First-principles data

GaN(10-10), with one F on each top Ga and one H on each top N, after replacing 3.0 N per nm² by 3 F each (0.99 nm² cell) was studied in r2SCAN+rVV10 (remark: a rebuilt layer, which a real surface needn't reach; from a provisional projection), where its mean F-Ga ICOHP (added F bonded to 2 Ga) equals -4.33 eV and its mean F-Ga bond order ICOBI (added F bonded to 2 Ga) equals 0.38.